formula  symmetry  case  functional  remark  result
Al3BP3As  Pmm2  +0.5% biaxial strain in the (001) plane  HSE06  -  calculated band gap 1.5 eV
TaBa$_2$NaO$_5$  Immm  -  DD-RSH-CAM  -  calculated band gap 5.8 eV
MoNbW$_8$  P$\bar{1}$  -  HSE06  doubtful  density of states within about 0.2 eV of the Fermi level 0.334 states/eV per atom
SnHgCu$_2$Se$_2$Te$_2$  Fmm2  ε_[010] = +0.5%, uniaxial  PBEsol  -  density of states within about 0.2 eV of the Fermi level 0.109 states/eV per atom; energy relative to the unstrained cell 0.118 meV/atom; uniaxial stress, positive in tension 0.257 GPa
TiV5Sb2  P-4m2  -  MACE-MPA-0 (machine-learned potential)  -  lowest optical phonon at the zone centre (negative if imaginary) 80.42 cm⁻¹
Cd2GaPN4  Pmn21  -  PBEsol  -  formation energy -0.3 eV/atom
paramontroseite vanadium dioxide  -  sheared by +3.6% between the [001] and [100] axes  LDA  -  density of states within about 0.4 eV of the Fermi level 0.613 states/eV per atom; spin polarisation near the Fermi level 63.70 %; largest spin moment on one atom 0.979 μB
Mn$_2$Ca$_3$O$_5$  Immm  -  PBEsol  -  lowest optical phonon at the zone centre (negative if imaginary) 111.8 cm⁻¹